Calculated properties

Within PBEsol ΔSCF on r2SCAN+rVV10 geometries, a surface Co atom (bonded to 9 Co, and to I of the adsorbate; level with the adsorbate-free surface's top heavy atom; one of 3 alike) beside reacted HI (split into I (on Co) and H (on Co)) on uncovered (0001) face of cobalt (adsorbed at a surface density of 1.19 × 10¹⁴ per cm²) (remark: its lab check passed, but had no case like this; its calibration, in a metal, may not carry over; other products may be lower; about the mean of a spin-split line) is found to have a core-level Co 2p3/2 binding energy (from the Fermi level, calibrated to one measured line) of 778.15 eV.
A surface Co atom (bonded to 5 Si, and to O of the adsorbate; 0.5 Å below the adsorbate-free surface's top heavy atom) beside reacted RuO4 (split into O3Ru (on Co and Si) and O (on Co and Si)) on CoSi2(111) (bare, Si-Co-Si termination) (adsorbed at a surface density of 0.91 × 10¹⁴ per cm²) was studied in r2SCAN ΔSCF on r2SCAN+rVV10 geometries (remark: its lab check passed, but had no case like this; its calibration, in a metal, may not carry over; other products may be lower), where its core-level Co 2p3/2 binding energy (from the Fermi level, calibrated to one measured line) equals 778.18 eV.